First-principles data

When calcium aluminum tantalum oxide (CaAlTaO5) [C2/c, no. 15] is calculated with WC (remark: doubtful: it includes the strain energy of another functional's geometry), the E_form is -3.1 eV/atom. When AgAlSiTe4 [I-4, no. 82] is calculated with r2SCAN, the E_form is -0.3 eV/atom. When lanthanum lutetium aluminum oxide (La2LuAlO6) [P21/c, no. 14] is calculated with r2SCAN, the E_form is -3.7 eV/atom. When Cd2Zn2Se3Te [C2, no. 5] is calculated with WC (remark: doubtful: it includes the strain energy of another functional's geometry), the E_form is -0.5 eV/atom. When Lu2PtPd [Fm-3m] is calculated with HSE06 (remark: doubtful: it includes the strain energy of another functional's geometry), the E_form is -1.2 eV/atom. We ran HSE06 on intermetallic W5Mo3 [Pm, no. 6] (remark: doubtful: it includes the strain energy of another functional's geometry) and found that its E_form is 0.1 eV/atom. When BAl4Sb5 [Cm, no. 8] is calculated with PET-OMat-S+D3(BJ) (machine-learned potential), the E_form is 0.1 eV/atom. When Ga3B2NAs4 [R3m, no. 160] is calculated with PBEsol, the E_form is 0.0 eV/atom. We ran r²SCAN+rVV10 on sodium ruthenium bromide (Na2RuBr6) [R-3, no. 148] and found that its E_form is -1.2 eV/atom. When Hf3NbN4 [I4/mmm] is calculated with optB88-vdW (remark: doubtful: it includes the strain energy of another functional's geometry), the E_form is -1.9 eV/atom. We ran SCAN on Hf2SiGe [Pmn21, no. 31] (remark: doubtful: it includes the strain energy of another functional's geometry) and found that its E_form is -0.8 eV/atom. When calcium cadmium bromide (CaCdBr2) [R-3m, no. 166] is calculated with LDA, the E_form is -1.5 eV/atom. When hafnium zirconium titanium oxide (Hf2ZrTiO8) [Cmmm, no. 65] is calculated with PBEsol, the E_form is -3.5 eV/atom. When Hg2Sn2As3Sb [C2, no. 5] is calculated with MACE-MPA-0 (machine-learned potential), the E_form is 0.0 eV/atom. We ran SevenNet-l3i5 (machine-learned potential) on ZnSiSe3 [R-3, no. 148] and found that its E_form is -0.3 eV/atom. When GeAl2O4 [Ama2, no. 40] is calculated with WC (remark: doubtful: it includes the strain energy of another functional's geometry), the E_form is -2.4 eV/atom. When TaFeAuAl [F-43m] is calculated with revTPSS (remark: not the ground state), the E_form is -0.1 eV/atom. We ran AM05 on CdSnGe2As4 [I-4, no. 82] and found that its E_form is 0.1 eV/atom. We ran LDA on MgLi2SiSSe3 [Cm, no. 8] and found that its E_form is -1.0 eV/atom. When Ba2LaSbO6 [R-3, no. 148] is calculated with r2SCAN, the E_form is -2.9 eV/atom. We ran LDA on Zr2S3Se [P3m1, no. 156] (remark: doubtful: it includes the strain energy of another functional's geometry) and found that its E_form is -1.6 eV/atom. When In2Al2AsP3 [P3m1] is calculated with vdW-DF3-opt1, the E_form is -0.4 eV/atom. When lithium tin iodide (Li2SnI4) [C2/m, no. 12] is calculated with PBEsol, the E_form is -1.1 eV/atom. We ran TM on SnGeSeTe [P21/m, no. 11] (remark: doubtful: it includes the strain energy of another functional's geometry) and found that its E_form is -0.2 eV/atom.